Computed values

| Compound | Symmetry | Case | Functional | Incompressibility [GPa] | measured |
|---|---|---|---|---|---|
| Sc₂BiAlO₆ | R3 | - | r2SCAN | 174 | - |
| B2 RhAl | Pm-3m | - | PBE | 194 | - |
| Hf2CoNi3Si4 | C222 | - | SevenNet-0 (machine-learned potential) | 173 | - |
| FePtNi₆ | Cmcm | - | EAM (force field) | 190 | - |
| RuRhAl₂ | Fm3̄m | - | PBEsol | 218 | - |
| beta-HgS | F4̄3m | fixed CdS cell | r2SCAN | 69 | unstrained HgS (cinnabar, P3121): bulk modulus 19.4 GPa (diamond-anvil powder XRD) |
| L12 Fe₃Au | - | - | WC | 189 | - |
| Nb₂O₅ | Pmmn | - | PET-OMAD-S (machine-learned potential) | 155 | - |